DFT results

PBE0-D3(BJ) on r2SCAN+rVV10 geometries predicts that one HF molecule in amorphous carbon-doped silicon oxide (SiCOH) with a methyl/Si molar ratio of two thirds (represented by Si27C18O45H54) (single-cell bottleneck, center-to-nearest-atom distance 1.49 Å in the pristine glass, closest approach 1.56 Å between H and O) (remark: not checked against measurements; the glass is a bond-switching model; what the saddle joins is unconfirmed; a lower path may be missing; the top is approximate, as no saddle converged) has an activation energy for permeation, from the gas phase to the top of the easiest path through the glass of 0.02 eV and an overall diffusion barrier along the optimal minimum-energy path (MEP) through the glass, referenced to the lowest-energy site of 0.48 eV.
PBE0-D3(BJ) on r2SCAN+rVV10 geometries gives one Kr atom in amorphous Si4O5N2 (at one cell's bottleneck, in a ring of 8 Si, 3 N and 5 O atoms, centred 1.86 Å from the nearest atom of the undisturbed glass, closest contact Kr to O 2.57 Å) (remark: not checked against measurements; a learned potential made the glass) an activation energy for permeation, from the gas phase to the top of the easiest path through the glass of 1.86 eV and an overall diffusion barrier along the optimal minimum-energy path (MEP) through the glass, referenced to the lowest-energy site of 1.82 eV.
PBE0-D3(BJ) on r2SCAN+rVV10 geometries gives one Ne atom in amorphous Nb2O5 network (single-cell bottleneck in a ring containing 7 niobium and 7 oxygen atoms, center-to-nearest-atom distance 1.89 Å in the pristine glass, closest approach 2.26 Å between Ne and O) (remark: not checked against measurements; a learned potential made the glass) an activation energy for permeation, from the gas phase to the top of the easiest path through the glass of 1.31 eV and an overall diffusion barrier along the optimal minimum-energy path (MEP) through the glass, referenced to the lowest-energy site of 1.35 eV.
r2SCAN on r2SCAN+rVV10 geometries gives one CO molecule in amorphous SiO2 network (remark: not checked against measurements; a learned potential made the glass) a median percolation barrier for permeation through 5 glass cells, each measured from the free gas of 0.98 eV and a median of ETS − E_min for diffusion over 5 cells (TS: highest point of the easiest path through the glass, min: lowest-energy site) of 1.05 eV.
r2SCAN on r2SCAN+rVV10 geometries gives one HF molecule in Si28B6P4O75 glass (a borophosphosilicate with Si, B and P in the atomic proportions 14:3:2) (single-cell bottleneck, center-to-nearest-atom distance 2.22 Å in the pristine glass, closest approach 2.35 Å between H and O) (remark: not checked against measurements; the glass is a bond-switching model; for the intact gas, which may also react with the glass) an activation energy for permeation, from the gas phase to the top of the easiest path through the glass of -0.01 eV and an overall diffusion barrier along the optimal minimum-energy path (MEP) through the glass, referenced to the lowest-energy site of 0.54 eV.
r2SCAN+rVV10 predicts that one NO molecule in a-C:H with a hydrogen content of 36 at.% (simulation cell C96H54) (remark: not checked against measurements; the glass is a bond-switching model; the search can miss sites where the gas takes an electron or reacts; in some cells a lower path may be missing, or the barrier is only a lower bound for its path, or the gas reacts beyond the saddle) has a median percolation barrier for permeation through 5 glass cells, each measured from the free gas of 1.21 eV, a ZPE-corrected permeation barrier (highest point on the lowest-barrier path through the glass, relative to the free gas, median of 5 cells) of 1.27 eV, a median of ETS − E_min for diffusion over 5 cells (TS: highest point of the easiest path through the glass, min: lowest-energy site) of 1.34 eV and a zero-point-corrected migration barrier (maximum along the most favorable pathway through the glass, referenced to the deepest site, median of 5 simulation cells) of 1.35 eV.
PBE0-D3(BJ) on r2SCAN+rVV10 geometries gives one Ar atom in amorphous SiC:H dielectric whose H atomic fraction is 42% (represented by Si40C44H60) (remark: not checked against measurements; the glass is a bond-switching model; in some cells the top is approximate, as no saddle converged) a median percolation barrier for permeation through 5 glass cells, each measured from the free gas of 2.12 eV and a median of ETS − E_min for diffusion over 5 cells (TS: highest point of the easiest path through the glass, min: lowest-energy site) of 1.87 eV.
r2SCAN+rVV10 predicts that one Ar atom in hydrogenated amorphous silicon carbonitride (SiCN:H) with 21% H (modelled as Si46N32C26H28) (at one cell's bottleneck, in a ring of 6 Si, 3 C and 3 N atoms, centred 0.64 Å from the nearest atom of the undisturbed glass, closest contact Ar to H 2.30 Å) (remark: not checked against measurements; the glass is a bond-switching model; bonds of the glass change) has an activation energy for permeation, from the gas phase to the top of the easiest path through the glass of 4.32 eV, an overall diffusion barrier along the optimal minimum-energy path (MEP) through the glass, referenced to the lowest-energy site of 4.58 eV and a ΔZPE (permeation barrier) of 0.04 eV.
rev-vdW-DF2 on r2SCAN+rVV10 geometries gives one He atom in amorphous Ta2O5 network (single-cell bottleneck in a ring containing 7 tantalum and 7 oxygen atoms, center-to-nearest-atom distance 1.73 Å in the pristine glass, closest approach 2.09 Å between He and O) (remark: not checked against measurements; a learned potential made the glass) an activation energy for permeation, from the gas phase to the top of the easiest path through the glass of 0.90 eV and an overall diffusion barrier along the optimal minimum-energy path (MEP) through the glass, referenced to the lowest-energy site of 0.91 eV.
r2SCAN on r2SCAN+rVV10 geometries gives one CH4 molecule in hydrogenated amorphous silicon carbon nitride (SiCN:H) with 39 at.% H (model composition Si36N22C28H54) (remark: not checked against measurements; the glass is a bond-switching model; in some cells one of the path's saddles is unconfirmed, so the barrier may be too low) a median percolation barrier for permeation through 5 glass cells, each measured from the free gas of 0.96 eV and a median of ETS − E_min for diffusion over 5 cells (TS: highest point of the easiest path through the glass, min: lowest-energy site) of 0.91 eV.
PBE0-D3(BJ) on r2SCAN+rVV10 geometries predicts that one H2 molecule in organosilicate glass (SiCOH) with CH3/Si = 1 (Si22C22O33H66 model) (at the bottleneck in one periodic cell, closest contact 2.34 Å between H of the gas and H of the glass, opening centred 2.02 Å from the nearest atom of the undisturbed structure) (remark: not checked against measurements; the glass is a bond-switching model) has an activation energy for permeation, from the gas phase to the top of the easiest path through the glass of 0.04 eV and an overall diffusion barrier along the optimal minimum-energy path (MEP) through the glass, referenced to the lowest-energy site of 0.18 eV.
r2SCAN on r2SCAN+rVV10 geometries gives one H2 molecule in amorphous ZrO2 network (single-cell bottleneck in a ring containing 4 zirconium and 4 oxygen atoms, center-to-nearest-atom distance 1.66 Å in the pristine glass, closest approach 1.57 Å between H and O) (remark: not checked against measurements; a learned potential made the glass; for the intact gas, which may also react with the glass) an activation energy for permeation, from the gas phase to the top of the easiest path through the glass of 2.17 eV and an overall diffusion barrier along the optimal minimum-energy path (MEP) through the glass, referenced to the lowest-energy site of 1.71 eV.
rev-vdW-DF2 on r2SCAN+rVV10 geometries predicts that one He atom in Si42C10O64 model of amorphous silicon oxycarbide containing 9 at.% carbon and no hydrogen (remark: not checked against measurements; the glass is a bond-switching model; in some cells the top is approximate, as no saddle converged) has a median percolation barrier for permeation through 5 glass cells, each measured from the free gas of 0.15 eV and a median of ETS − E_min for diffusion over 5 cells (TS: highest point of the easiest path through the glass, min: lowest-energy site) of 0.21 eV.
PBE0-D3(BJ) on r2SCAN+rVV10 geometries gives one HF molecule in amorphous SiOCN containing 11 atomic percent hydrogen (modeled as Si40O40N18C10H14) (at one cell's bottleneck, in a ring of 12 Si, 1 C, 5 N and 6 O atoms, centred 2.33 Å from the nearest atom of the undisturbed glass, closest contact H to H 1.78 Å) (remark: not checked against measurements; the glass is a bond-switching model; for the intact gas, which may also react with the glass; one of the path's saddles is unconfirmed, so the barrier may be too low) an activation energy for permeation, from the gas phase to the top of the easiest path through the glass of -0.12 eV and an overall diffusion barrier along the optimal minimum-energy path (MEP) through the glass, referenced to the lowest-energy site of 0.66 eV.
PBE0-D3(BJ) on r2SCAN+rVV10 geometries gives one HCl molecule in low-k organosilicate glass (SiCOH) with a 1:3 CH3:Si ratio (Si30C10O55H30 supercell) (single-cell bottleneck, center-to-nearest-atom distance 1.13 Å in the pristine glass, closest approach 1.73 Å between H and O) (remark: not checked against measurements; the glass is a bond-switching model; the top is approximate, as no saddle converged) an activation energy for permeation, from the gas phase to the top of the easiest path through the glass of 0.44 eV and an overall diffusion barrier along the optimal minimum-energy path (MEP) through the glass, referenced to the lowest-energy site of 0.88 eV.
PBE0-D3(BJ) on r2SCAN+rVV10 geometries predicts that one Kr atom in hydrogenated amorphous silicon nitride (SiN:H) with 20% H (modelled as Si44N62H26) (remark: not checked against measurements; the glass is a bond-switching model) has a median percolation barrier for permeation through 5 glass cells, each measured from the free gas of 3.95 eV and a median of ETS − E_min for diffusion over 5 cells (TS: highest point of the easiest path through the glass, min: lowest-energy site) of 3.35 eV.
rev-vdW-DF2 on r2SCAN+rVV10 geometries predicts that one triplet O2 molecule in amorphous SiBCN containing 8 atomic percent hydrogen (modeled as Si28B24N54C8H10) (at the bottleneck of one simulation cell, in a ring of 5 Si, 4 B, 1 C and 8 N atoms, centered 1.67 Å from the nearest atom of the unperturbed glass, shortest contact O–H 1.85 Å) (remark: not checked against measurements; the glass is a bond-switching model; the search can miss sites where the gas takes an electron or reacts; for the intact gas, which may also react with the glass; another electronic state may be lower) has an activation energy for permeation, from the gas phase to the top of the easiest path through the glass of 0.37 eV and an overall diffusion barrier along the optimal minimum-energy path (MEP) through the glass, referenced to the lowest-energy site of 0.71 eV.
rev-vdW-DF2 on r2SCAN+rVV10 geometries predicts that one H2 molecule in amorphous HfSiO4 network (at the migration bottleneck of one glass model, inside a ring with 2 Hf, 4 Si and 6 O members, centred 1.89 Å from the nearest atom before gas insertion, tightest contact 2.26 Å from guest H to host O) (remark: not checked against measurements; a learned potential made the glass) has an activation energy for permeation, from the gas phase to the top of the easiest path through the glass of 0.77 eV and an overall diffusion barrier along the optimal minimum-energy path (MEP) through the glass, referenced to the lowest-energy site of 0.85 eV.
r2SCAN on r2SCAN+rVV10 geometries gives one Ar atom in amorphous sp²-bonded BN (at one cell's bottleneck, in a ring of 8 B and 8 N atoms, centred 1.28 Å from the nearest atom of the undisturbed glass, closest contact Ar to B 2.43 Å) (remark: not checked against measurements; the glass is a bond-switching model; bonds of the glass change) an activation energy for permeation, from the gas phase to the top of the easiest path through the glass of 3.70 eV and an overall diffusion barrier along the optimal minimum-energy path (MEP) through the glass, referenced to the lowest-energy site of 3.71 eV.
PBE0-D3(BJ) on r2SCAN+rVV10 geometries predicts that one H2 molecule in amorphous organosilicate dielectric (SiCOH) with a CH2 bridge fraction of 0.25 (model composition Si32C16O48H32) (at the bottleneck of a single glass model, ring made of 9 Si, 3 C and 6 O, centered 1.06 Å from the nearest atom of the undeformed glass, closest gas–glass pair H–H at 1.94 Å) (remark: not checked against measurements; the glass is a bond-switching model) has an activation energy for permeation, from the gas phase to the top of the easiest path through the glass of 0.42 eV and an overall diffusion barrier along the optimal minimum-energy path (MEP) through the glass, referenced to the lowest-energy site of 0.56 eV.
r2SCAN+rVV10 gives one Ar atom in amorphous HfO2 (at one cell's bottleneck, in a ring of 4 Hf and 4 O atoms, centred 1.78 Å from the nearest atom of the undisturbed glass, closest contact Ar to O 2.40 Å) (remark: not checked against measurements; a learned potential made the glass; bonds of the glass change; a lower path may be missing) an activation energy for permeation, from the gas phase to the top of the easiest path through the glass of 5.18 eV, an overall diffusion barrier along the optimal minimum-energy path (MEP) through the glass, referenced to the lowest-energy site of 3.60 eV and a ΔZPE (permeation barrier) of 0.04 eV.
r2SCAN+rVV10 gives one H2 molecule in OH-containing amorphous SiO2 (OH/Si molar ratio 1/6, cell composition Si36O75H6) (permeation bottleneck of one glass cell, within a ring comprising 10 silicon and 10 oxygen atoms, nearest atom of the undisturbed matrix 1.65 Å from the centre, shortest contact 2.01 Å, H to H) (remark: not checked against measurements; the glass is a bond-switching model) an activation energy for permeation, from the gas phase to the top of the easiest path through the glass of 0.42 eV, an overall diffusion barrier along the optimal minimum-energy path (MEP) through the glass, referenced to the lowest-energy site of 0.55 eV and a ΔZPE (permeation barrier) of 0.13 eV.
PBE0-D3(BJ) on r2SCAN+rVV10 geometries gives one H2 molecule in amorphous TiO2 network (single-cell bottleneck in a ring containing 4 titanium and 4 oxygen atoms, center-to-nearest-atom distance 1.83 Å in the pristine glass, closest approach 1.91 Å between H and O) (remark: not checked against measurements; a learned potential made the glass; for the intact gas, which may also react with the glass) an activation energy for permeation, from the gas phase to the top of the easiest path through the glass of 1.34 eV and an overall diffusion barrier along the optimal minimum-energy path (MEP) through the glass, referenced to the lowest-energy site of 1.29 eV.
r2SCAN+rVV10 predicts that one H2O molecule in fluorinated silica glass (SiOF) at 7 at.% F (simulated as Si36F8O68) (in one cell's bottleneck window, ringed by 10 silicon and 10 oxygen atoms, centered 2.37 Å from the nearest atom of the unperturbed matrix, closest approach 1.80 Å between hydrogen and fluorine) (remark: not checked against measurements; the glass is a bond-switching model) has an activation energy for permeation, from the gas phase to the top of the easiest path through the glass of -0.19 eV, an overall diffusion barrier along the optimal minimum-energy path (MEP) through the glass, referenced to the lowest-energy site of 0.37 eV and a ΔZPE (permeation barrier) of 0.07 eV.